{"compound": "Bi1 S1 Sb1 Te2", "space_group": "R3m", "method": "DFT (LDA)", "energy of formation [eV/atom]": -0.20}
{"compound": "Fe1 Ru1 Te4", "space_group": "P2/m", "method": "DFT (r2SCAN)", "energy of formation [eV/atom]": -0.23}